First-principles data

formula	system	method	remark	shortest P-Co distance [Å]	shortest P-Si distance [Å]	Bader charge of the P solute [e]	expansion normal to the boundary, relative to the clean one [Å]
P on the Co site at the Σ3 (112)[1-10] symmetric tilt GB in CaF₂-type CoSi2	number of solute atoms per unit GB area = 2.89 nm⁻²	r2SCAN	the solute changed the boundary's structure	2.23	2.36	-1.40	0.11